{"formula": "Y4Te3", "sg": "R-3m", "xc": "r²SCAN", "compression modulus [GPa]": 58}
{"formula": "InC3O6H3", "sg": "R3m", "xc": "GGA-PBEsol", "compression modulus [GPa]": 88}
{"formula": "AsIn6P3Sb2", "sg": "P3m1", "xc": "PET-OMAD-S (machine-learned potential)", "compression modulus [GPa]": 52}
{"formula": "Mg3CdO4", "sg": "R-3m", "xc": "MACE-MPA-0 (machine-learned potential)", "compression modulus [GPa]": 143}